Task: estimate the DFT-r2SCAN result for Ti2MoFe in P4/mmm.
Answer: V$_{zz}$ at the Ti nucleus 0.82 ×10²¹ V/m², Ti quadrupolar asymmetry parameter η$_{Q}$ 0.00, magnitude of the Ti quadrupole coupling constant 4.89 MHz, highest Ti NQR frequency 1.05 MHz, V$_{zz}$ at the Mo nucleus 1.58 ×10²¹ V/m² and Mo quadrupolar asymmetry parameter η$_{Q}$ 0.00

Q: What does DFT-r2SCAN give for CaRh2Ge2 in I4/mmm?
A: The V$_{zz}$ at the Ge nucleus is 4.42 ×10²¹ V/m², the Ge quadrupolar asymmetry parameter η$_{Q}$ is 0.00, the magnitude of the Ge quadrupole coupling constant is 20.9 MHz and the highest Ge NQR frequency is 3.49 MHz.

Q: What does DFT-r2SCAN give for PdNi$_{8}$Y$_{3}$ in R3m?
A: The V$_{zz}$ at the Pd nucleus is -0.20 ×10²¹ V/m², the Pd quadrupolar asymmetry parameter η$_{Q}$ is 0.00, the magnitude of the Pd quadrupole coupling constant is 3.16 MHz and the highest Pd NQR frequency is 0.947 MHz.

Q: What does r2SCAN+rVV10 give for HgRaBr$_{4}$ in I4$_{1}$/amd?
A: The V$_{zz}$ at the Ra nucleus is -3.26 ×10²¹ V/m², the Ra quadrupolar asymmetry parameter η$_{Q}$ is 0.00, the V$_{zz}$ at the Br nucleus is 28.6 ×10²¹ V/m², the Br quadrupolar asymmetry parameter η$_{Q}$ is 0.29, the magnitude of the Br quadrupole coupling constant is 213 MHz and the highest Br NQR frequency is 108 MHz.

Task: estimate the DFT-r2SCAN result for La3Co3Sn in P63/m.
Answer: V$_{zz}$ at the La nucleus -11.4 ×10²¹ V/m², La quadrupolar asymmetry parameter η$_{Q}$ 0.07, magnitude of the La quadrupole coupling constant 56.8 MHz, highest La NQR frequency 12.2 MHz, V$_{zz}$ at the Co nucleus 4.34 ×10²¹ V/m² and Co quadrupolar asymmetry parameter η$_{Q}$ 0.00

Q: What does r2SCAN+rVV10 give for C14H10F2N2 in P21/c?
A: The V$_{zz}$ at the N nucleus is -9.94 ×10²¹ V/m², the N quadrupolar asymmetry parameter η$_{Q}$ is 0.15, the magnitude of the N quadrupole coupling constant is 4.91 MHz, the highest N NQR frequency is 3.86 MHz, the V$_{zz}$ at the F nucleus is 26.9 ×10²¹ V/m² and the F quadrupolar asymmetry parameter η$_{Q}$ is 0.18.

Q: What does DFT-r2SCAN give for SnRhZnS$_{4}$ in Imma?
A: The V$_{zz}$ at the Zn nucleus is -2.38 ×10²¹ V/m², the Zn quadrupolar asymmetry parameter η$_{Q}$ is 0.70, the magnitude of the Zn quadrupole coupling constant is 7.03 MHz, the highest Zn NQR frequency is 1.96 MHz, the V$_{zz}$ at the Rh nucleus is 4.03 ×10²¹ V/m² and the Rh quadrupolar asymmetry parameter η$_{Q}$ is 0.51.

Task: estimate the DFT-r2SCAN result for Pt$_{8}$Ni$_{2}$Nb in C2/m.
Answer: V$_{zz}$ at the Nb nucleus -1.55 ×10²¹ V/m², Nb quadrupolar asymmetry parameter η$_{Q}$ 0.44, magnitude of the Nb quadrupole coupling constant 12.0 MHz, highest Nb NQR frequency 1.97 MHz, V$_{zz}$ at the Ni nucleus -4.08 ×10²¹ V/m² and Ni quadrupolar asymmetry parameter η$_{Q}$ 0.54

Task: estimate the r2SCAN+rVV10 result for PaRb$_{3}$S$_{4}$ in Cmmm.
Answer: V$_{zz}$ at the Pa nucleus 31.2 ×10²¹ V/m² and Pa quadrupolar asymmetry parameter η$_{Q}$ 0.97

Task: estimate the r2SCAN+rVV10 result for YBaKBr$_{6}$ in P-31c.
Answer: V$_{zz}$ at the K nucleus 0.59 ×10²¹ V/m², K quadrupolar asymmetry parameter η$_{Q}$ 0.00, magnitude of the K quadrupole coupling constant 0.865 MHz, highest K NQR frequency 0.433 MHz, V$_{zz}$ at the Ba nucleus 5.36 ×10²¹ V/m² and Ba quadrupolar asymmetry parameter η$_{Q}$ 0.00

Q: What does DFT-r2SCAN give for Sc4MgIr2Cu in R-3m?
A: The V$_{zz}$ at the Mg nucleus is -0.37 ×10²¹ V/m², the Mg quadrupolar asymmetry parameter η$_{Q}$ is 0.00, the magnitude of the Mg quadrupole coupling constant is 1.78 MHz, the highest Mg NQR frequency is 0.533 MHz, the V$_{zz}$ at the Cu nucleus is 0.57 ×10²¹ V/m² and the Cu quadrupolar asymmetry parameter η$_{Q}$ is 0.00.

Q: What does DFT-r2SCAN give for Mn3Ga in I4/mmm?
A: The V$_{zz}$ at the Ga nucleus is -0.54 ×10²¹ V/m², the Ga quadrupolar asymmetry parameter η$_{Q}$ is 0.00, the magnitude of the Ga quadrupole coupling constant is 2.21 MHz and the highest Ga NQR frequency is 1.11 MHz.

Q: What does r2SCAN+rVV10 give for (H3O)(HF)3F in P-1?
A: The V$_{zz}$ at the O nucleus is -13.7 ×10²¹ V/m², the O quadrupolar asymmetry parameter η$_{Q}$ is 0.11, the magnitude of the O quadrupole coupling constant is 8.46 MHz and the highest O NQR frequency is 2.53 MHz.

Task: estimate the DFT-r2SCAN result for Gd2C3 in I-43d.
Answer: V$_{zz}$ at the Gd nucleus -11.8 ×10²¹ V/m², Gd quadrupolar asymmetry parameter η$_{Q}$ 0.00, magnitude of the Gd quadrupole coupling constant 363 MHz, highest Gd NQR frequency 182 MHz, V$_{zz}$ at the C nucleus -4.32 ×10²¹ V/m² and C quadrupolar asymmetry parameter η$_{Q}$ 0.32

Q: What does DFT-r2SCAN give for Fe4CoSiB2 in I4/mcm?
A: The V$_{zz}$ at the Si nucleus is 1.81 ×10²¹ V/m², the Si quadrupolar asymmetry parameter η$_{Q}$ is 0.00, the V$_{zz}$ at the B nucleus is 0.25 ×10²¹ V/m², the B quadrupolar asymmetry parameter η$_{Q}$ is 0.48, the magnitude of the B quadrupole coupling constant is 0.247 MHz and the highest B NQR frequency is 0.128 MHz.

Q: What does DFT-r2SCAN give for Ni$_{9}$Nb$_{2}$Y in R-3m?
A: The V$_{zz}$ at the Y nucleus is 4.59 ×10²¹ V/m², the Y quadrupolar asymmetry parameter η$_{Q}$ is 0.00, the V$_{zz}$ at the Nb nucleus is 4.20 ×10²¹ V/m², the Nb quadrupolar asymmetry parameter η$_{Q}$ is 0.00, the magnitude of the Nb quadrupole coupling constant is 32.5 MHz and the highest Nb NQR frequency is 5.41 MHz.

Q: What does DFT-r2SCAN give for Al$_{2}$Co$_{3}$Mo in P4/mmm?
A: The V$_{zz}$ at the Mo nucleus is 2.97 ×10²¹ V/m², the Mo quadrupolar asymmetry parameter η$_{Q}$ is 0.00, the magnitude of the Mo quadrupole coupling constant is 1.58 MHz, the highest Mo NQR frequency is 0.474 MHz, the V$_{zz}$ at the Al nucleus is -0.11 ×10²¹ V/m² and the Al quadrupolar asymmetry parameter η$_{Q}$ is 0.00.

Task: estimate the DFT-r2SCAN result for CuLi$_{3}$Na$_{2}$O$_{4}$ in C2/m.
Answer: V$_{zz}$ at the Na nucleus -2.32 ×10²¹ V/m², Na quadrupolar asymmetry parameter η$_{Q}$ 0.32, magnitude of the Na quadrupole coupling constant 5.82 MHz, highest Na NQR frequency 2.96 MHz, V$_{zz}$ at the Cu nucleus -7.90 ×10²¹ V/m² and Cu quadrupolar asymmetry parameter η$_{Q}$ 0.03

Task: estimate the DFT-r2SCAN result for Al$_{3}$Sc$_{2}$Y$_{3}$ in Immm.
Answer: V$_{zz}$ at the Sc nucleus -1.58 ×10²¹ V/m², Sc quadrupolar asymmetry parameter η$_{Q}$ 0.84, magnitude of the Sc quadrupole coupling constant 8.41 MHz and highest Sc NQR frequency 1.66 MHz

Task: estimate the r2SCAN+U result for monazite-type CeAsO$_{4}$.
Answer: V$_{zz}$ at the As nucleus -3.53 ×10²¹ V/m², As quadrupolar asymmetry parameter η$_{Q}$ 0.49, magnitude of the As quadrupole coupling constant 26.6 MHz and highest As NQR frequency 13.8 MHz

Q: What does DFT-r2SCAN give for Cs$_{2}$OHF in P2$_{1}$/m?
A: The V$_{zz}$ at the O nucleus is 15.5 ×10²¹ V/m², the O quadrupolar asymmetry parameter η$_{Q}$ is 0.02, the magnitude of the O quadrupole coupling constant is 9.57 MHz, the highest O NQR frequency is 2.87 MHz, the V$_{zz}$ at the H nucleus is 4.89 ×10²¹ V/m² and the H quadrupolar asymmetry parameter η$_{Q}$ is 0.02.

Q: What does r2SCAN+rVV10 give for UPb$_{2}$K$_{2}$Se$_{6}$ in C2/m?
A: The V$_{zz}$ at the K nucleus is -0.90 ×10²¹ V/m², the K quadrupolar asymmetry parameter η$_{Q}$ is 0.68, the magnitude of the K quadrupole coupling constant is 1.31 MHz, the highest K NQR frequency is 0.704 MHz, the V$_{zz}$ at the Pb nucleus is 4.97 ×10²¹ V/m² and the Pb quadrupolar asymmetry parameter η$_{Q}$ is 0.93.

Task: estimate the r2SCAN+rVV10 result for rhombohedral Sb$_{2}$Se$_{3}$.
Answer: V$_{zz}$ at the Sb nucleus -0.90 ×10²¹ V/m², Sb quadrupolar asymmetry parameter η$_{Q}$ 0.00, magnitude of the Sb quadrupole coupling constant 11.8 MHz and highest Sb NQR frequency 3.54 MHz

Q: What does DFT-r2SCAN give for BaFe2In9 in P6/mmm?
A: The V$_{zz}$ at the Ba nucleus is -0.70 ×10²¹ V/m², the Ba quadrupolar asymmetry parameter η$_{Q}$ is 0.32, the magnitude of the Ba quadrupole coupling constant is 3.98 MHz, the highest Ba NQR frequency is 2.03 MHz, the V$_{zz}$ at the Fe nucleus is 4.35 ×10²¹ V/m² and the Fe quadrupolar asymmetry parameter η$_{Q}$ is 0.16.